| Compound | Case | Functional | Remark | Initial-state In 1s binding-energy shift (relative to its element's mean in the defect-free film) [eV] | Initial-state In 1s binding-energy shift (relative to the same atom without the defect) [eV] |
|---|---|---|---|---|---|
| amorphous oxide with a metal composition of In:Ga:Zn = 3:2:1 | In atom (bonded to 6 O; 3.93 Å from the defect) at interstitial H (charge -1; as a hydroxyl; nearest metals Ga at 2.4 Å, Ga at 2.5 Å, Zn at 2.5 Å, In at 2.7 Å and In at 2.7 Å) | r2SCAN | not checked against measurements; a learned potential made the glass; it may ionize in a larger cell; metals trap two of the electrons, and in HSE06 such forms are almost never as stable as charge +1; without the cell's charged background, about 0.2 eV higher per unit of positive charge; with the core hole its sign may differ | 0.23 | -0.10 |
| amorphous oxide with a metal composition of In:Ga:Zn = 3:1:1 | In atom (bonded to 4 O and 1 H; to 5 O without the defect; 1.97 Å from the defect) at an O vacancy holding one H (charge -1; as H on metal; the missing O was bonded to 3 In and 1 Zn; nearest metals In at 2.0 Å, Zn at 2.2 Å, In at 2.3 Å, In at 2.3 Å and Ga at 3.0 Å) | r2SCAN | not checked against measurements; a learned potential made the glass; it may ionize in a larger cell; metals trap two of the electrons, and in HSE06 such forms are almost never as stable as charge +1; includes a lasting rearrangement of the glass; without the cell's charged background, about 0.2 eV higher per unit of positive charge; with the core hole its sign may differ | 0.17 | 0.44 |
| amorphous oxide with a metal composition of In:Ga:Zn = 10:1:1 | In atom (bonded to 5 O; to 6 O without the defect; 2.91 Å from the defect) at an O vacancy (charge 0; the missing O was bonded to 4 In; nearest metals In at 1.7 Å, In at 2.0 Å, In at 2.5 Å, In at 2.9 Å and Zn at 3.7 Å) | r2SCAN | not checked against measurements; a learned potential made the glass; with the core hole its sign may differ | 0.24 | -0.16 |